Calculated properties

Q: What does HSE06 on r²SCAN geometries give for SnO₂ (tetragonal, P42/mnm) with 4.17% V occupancy of the Sn site (1.1×10²¹ cm⁻³) (periodically repeated neutral dopants, lattice constants fixed at the undoped r2SCAN values, no SOC) (remark: not checked against measurements)?
A: The mean energy of the lowest minority-spin V d level in the conduction band (above the valence band edge) is 4.35 eV, the bottom of the lowest minority-spin V d level in the conduction band (above the valence band edge) is 4.20 eV, the top of the lowest minority-spin V d level in the conduction band (above the valence band edge) is 4.47 eV, the filling of the lowest minority-spin V d level in the conduction band is 0.0 % and the share on V of the lowest minority-spin V d level in the conduction band is 85 %.